With DFT (r2SCAN), we obtain for a Ga atom (bonded to 4 O; 2.93 Å from the defect) at an O vacancy holding two H (charge +2; as one H on metal and a hydroxyl; the missing O was bonded to 3 Ga; nearest metals Ga at 1.9 Å, Ga at 2.0 Å, Ga at 2.1 Å, Zn at 3.0 Å and Ga at 3.1 Å) in amorphous oxide of Ga and Zn in the atomic ratio 5:1 (remark: such values missed their lab check; a learned potential made the glass) a ⁷¹Ga quadrupole coupling constant (C_Q) of 22.6 MHz and a ηQ of 0.26.